Li6GaAl(O2)8 (space group C2/m) by DFT-r2SCAN => average volume per atom 9 Å^3/atom
Sn₇CsSe₈S₆ (space group R3̄, No. 148) by r²SCAN+rVV10 => elongation of the equilibrium morphology 1, degree of flatness of the equilibrium particle shape 3.25, surface area fraction of the dominant form on the equilibrium crystal shape 57 %, weighted surface energy of the Wulff shape 0.21 J/m²
Mo₂Ti₂GeC₃ (space group P6₃/mmc, No. 194) by DFT-r2SCAN => shear modulus 132 GPa, Young's modulus 335 GPa
Mn (space group I-43m), (110) surface by RPBE (remark: relaxed again to an a axis 7% shorter than its try's) => adsorption energy of atomic hydrogen at the GGA-RPBE level -0.69 eV, adsorption energy of atomic nitrogen at the GGA-RPBE level -1.51 eV, ΔE_H* − ΔE_N* (RPBE) 0.83 eV
Ni8O7 (space group P21/m) by DFT-r2SCAN => average volume per atom 9 Å^3/atom
KLiY2Ge2S6 (space group P21/m) by r²SCAN+rVV10 => density 3.29 g/cm³, energy relative to competing phases 82 meV per atom, cohesion energy 4.64 eV atom⁻¹
ilmenite-type MnMgO₃ by r²SCAN+U => theoretical minimum direct energy gap 2.69 eV
CoBa₂Si (space group R3m, No. 160) by DFT-r2SCAN => density 4.18 g/cm³, energy relative to competing phases 171 meV per atom, cohesion energy 3.53 eV atom⁻¹, electronic density of states at the Fermi level N(E_F) 0.41 per eV per atom
Gd₂Ba₂O₅ (space group P4mm, No. 99) by DFT-HSE06 => theoretical minimum direct energy gap 3.86 eV
RbRh8Al6Te2 (space group P4/mmm) by DFT-r2SCAN => bulk modulus 81 GPa
orthorhombic GeS2 (space group Fdd2) by r²SCAN+rVV10 => shear modulus 15 GPa, Young's modulus 36 GPa; vs measured: GeS2 (amorphous): shear modulus = 6.06 GPa (glass, listed for glass transition range), Young's modulus = 20 GPa
CaTbFeCoSi4 (space group P21/m) by DFT-r2SCAN (remark: 4f moments left out) => maximum atomic magnetic moment μ_max 1.33 μB, magnetization 0.00 T, absolute spin polarisation at the Fermi level 0.00 %, energetic preference for ferromagnetism over the lowest-lying alternative ordering -29 meV per magnetic atom
Cs3ZnBr5 (space group I4/mcm) by r²SCAN+U, scaled to measurement => Mn²⁺ luminescence energy from r2SCAN+U 2.34 eV
WV₂S₄ (space group P1̄, No. 2) by DFT-r2SCAN => average volume per atom 17 Å^3/atom
Nb₁₂Ba₄O₁₉ (space group I4/mmm, No. 139) by DFT-r2SCAN => shear modulus 100 GPa, Young's modulus 254 GPa
AuScO2 (space group R-3m) by DFT-r2SCAN => density 8.24 g/cm³, energy relative to competing phases 18 meV per atom, cohesion energy 5.71 eV atom⁻¹